Simulation summary

1. NiCp2 adsorbed on Si(100)-(2×1), with one H on each dimer atom, coverage 0.85 per nm², intact: r²SCAN+rVV10 (remark: at best metastable, as a reacted form is lower in r2SCAN+rVV10) shortest non-bonded adsorbate Ni to surface H distance 3.27 Å